[HSE06 on r²SCAN geometries] amorphous InGaZnO4 of low density (4.75 g/cm³), In atom (bonded to 5 O; 3.60 Å from the defect) at interstitial H (charge +1; as a hydroxyl; nearest metals In at 2.7 Å, In at 2.8 Å, Zn at 2.9 Å, In at 3.2 Å and In at 3.6 Å) (remark: such values missed their lab check, which had only other elements; a learned potential made the glass; includes a lasting rearrangement of the glass): ¹¹⁵In quadrupole coupling C_Q (eQV_zz/h) = 276 MHz